DFT results

* am-InGaZnO4, O atom (bonded to 1 In, 1 Ga and 1 Zn; 3.11 Å from the defect) at an O vacancy holding one H (charge +1; as H on metal; the missing O was bonded to 1 In and 2 Zn; nearest metals Zn at 2.0 Å, In at 2.1 Å, Zn at 2.3 Å, Ga at 2.8 Å and Ga at 3.0 Å): r²SCAN (remark: not checked against measurements; a learned potential made the glass; without the cell's charged background, about 0.2 eV higher per unit of positive charge; with the core hole its sign may differ) initial-state O 1s binding-energy shift (relative to its element's mean in the defect-free film) 0.07 eV, initial-state O 1s binding-energy shift (relative to the same atom without the defect) 0.05 eV